Computed values

amorphous In-Ga-Zn oxide (In:Ga:Zn = 2:3:1), metal atom (of those within 4 Å) whose 1s level changes most at an O vacancy (charge +2) by LAK ΔSCF on r2SCAN geometries (remark: not checked against measurements; a learned potential made the glass; without the cell's charged background, about 0.2 eV higher per unit of positive charge; some sites include a lasting rearrangement of the glass) -> mean In 3d core-level binding-energy shift over the 4 sites bonded to 4 O (relative to the In mean in the defect-free film) 0.57 eV, mean In 3d core-level binding-energy shift over the 9 sites bonded to 5 O (relative to the In mean in the defect-free film) 0.47 eV, average Zn 2p binding energy shift for 4 sites occupied by Zn, with respect to the Zn average in the defect-free film 0.41 eV, minimum Zn 2p core-level binding-energy shift over 4 Zn sites (relative to the Zn mean in the defect-free film) -0.01 eV, Zn 2p binding energy minus its mean over Zn atoms in the defect-free film, highest of 4 sites where the atom in question is Zn 0.94 eV
amorphous In-Zn oxide (In:Zn = 5:1), In atom (with a share of the trapped electrons; neighbours O at 2.04, 2.12 and 2.29 Å; nearest metal In at 3.03 Å; 1.57 Å from the defect) at an O vacancy (charge 0; the missing O was bonded to 3 In; nearest metals In at 1.6 Å, In at 1.9 Å, In at 2.1 Å, In at 3.6 Å and In at 3.6 Å) by r2SCAN ΔSCF (remark: not checked against measurements; a learned potential made the glass) -> In 3d binding energy relative to the average for indium in the defect-free film 0.01 eV
amorphous In-Zn mixed oxide with a molar In-to-Zn ratio of 2:1, nearest metal to an H on metal at an O vacancy holding two H (charge 0) by LAK ΔSCF on r2SCAN geometries (remark: not checked against measurements; a learned potential made the glass; some sites aren't minima in HSE06; some sites include a lasting rearrangement of the glass) -> average In 3d binding energy shift for 12 sites occupied by In, with respect to the In average in the defect-free film -0.07 eV, minimum In 3d core-level binding-energy shift over 12 In sites (relative to the In mean in the defect-free film) -0.59 eV, In 3d binding energy minus its mean over In atoms in the defect-free film, highest of 12 sites where the atom in question is In 0.25 eV, 1σ scatter in ΔEB(In 3d) over 12 sites where the atom is In 0.28 eV, In 3d core-level binding energy shift relative to the In average in the defect-free film, averaged over the 6 sites bonded to 4 O and 1 H 0.07 eV, In 3d core-level binding energy shift relative to the In average in the defect-free film, averaged over the 5 sites bonded to 5 O and 1 H -0.28 eV
a-In–Ga–Zn–O with cation ratio In:Ga:Zn = 3:2:1, In atom (with a share of the trapped electrons; neighbours O at 2.16, 2.16, 2.20 and 2.29 Å; nearest metal Ga at 2.91 Å; 1.46 Å from the defect) at an O vacancy (charge 0; the missing O was bonded to 2 In and 1 Ga; nearest metals In at 1.5 Å, In at 1.8 Å, Ga at 2.2 Å, In at 3.6 Å and Ga at 3.7 Å) by r2SCAN ΔSCF (remark: not checked against measurements; a learned potential made the glass; the structure isn't a minimum in HSE06) -> In 3d binding energy relative to the average for indium in the defect-free film -0.27 eV
a-In–Ga–Zn–O with cation ratio In:Ga:Zn = 5:1:6, In atom (with a share of the trapped electrons; neighbours O at 2.15, 2.17, 2.18, 2.22 and 2.29 Å; nearest metal In at 2.94 Å; 1.89 Å from the defect) at an O vacancy with one H 2.5 Å away (charge -1; as H on metal; the missing O was bonded to 2 In and 2 Zn; the metals nearest to the vacant site are In at 1.6 Å, In at 1.9 Å, In at 2.5 Å, Zn at 2.5 Å and Zn at 2.8 Å) by HSE06 ΔSCF on r2SCAN geometries (remark: not checked against measurements; a learned potential made the glass; it may ionize in a larger cell; metals trap two of the electrons, and in HSE06 such forms are almost never as stable as charge +1; includes a lasting rearrangement of the glass; without the cell's charged background, about 0.2 eV higher per unit of positive charge) -> In 3d binding energy relative to the average for indium in the defect-free film -0.60 eV
In2O3 in the amorphous state, In atom (with a share of the trapped electrons; neighbours O at 2.15, 2.20, 2.20, 2.27 and 2.37 Å; nearest metal In at 2.82 Å; 2.1 Å from the defect) at an O vacancy with one H 2.6 Å away (charge -1; as H on metal; the missing O was bonded to 4 In; the metals nearest to the vacant site are In at 1.8 Å, In at 2.1 Å, In at 2.3 Å, In at 3.0 Å and In at 3.9 Å) by r2SCAN ΔSCF (remark: not checked against measurements; a learned potential made the glass; it may ionize in a larger cell; metals trap two of the electrons, and in HSE06 such forms are almost never as stable as charge +1; without the cell's charged background, about 0.2 eV higher per unit of positive charge) -> In 3d binding energy relative to the average for indium in the defect-free film -0.10 eV
amorphous In-Ga oxide (In:Ga = 2:1), In atom (with a share of the trapped electrons; neighbours O at 2.14, 2.24 and 2.30 Å; H at 2.10 Å; nearest metal Ga at 2.62 Å; 1.52 Å from the defect) at an O vacancy holding one H (charge -1; as H on metal; the missing O was bonded to 1 In and 2 Ga; nearest metals In at 1.5 Å, Ga at 2.1 Å, Ga at 2.1 Å, In at 3.2 Å and Ga at 3.4 Å) by r2SCAN ΔSCF (remark: not checked against measurements; a learned potential made the glass; the structure isn't a minimum in HSE06; it may ionize in a larger cell; metals trap two of the electrons, and in HSE06 such forms are almost never as stable as charge +1; without the cell's charged background, about 0.2 eV higher per unit of positive charge) -> In 3d binding energy relative to the average for indium in the defect-free film -0.27 eV
amorphous In-Ga-Zn oxide (In:Ga:Zn = 10:1:1), In atom (with a share of the trapped electrons; neighbours O at 2.18, 2.19 and 2.29 Å; H at 1.86 Å; nearest metal Ga at 2.76 Å; 1.4 Å from the defect) at an O vacancy with one H 2.5 Å away (charge -1; as H on metal; the missing O was bonded to 2 In and 1 Ga; the metals nearest to the vacant site are In at 1.4 Å, Ga at 1.6 Å, In at 2.2 Å, In at 3.2 Å and In at 3.5 Å) by r2SCAN ΔSCF (remark: not checked against measurements; a learned potential made the glass; metals trap two of the electrons, and in HSE06 such forms are almost never as stable as charge +1; without the cell's charged background, about 0.2 eV higher per unit of positive charge) -> In 3d binding energy relative to the average for indium in the defect-free film 0.08 eV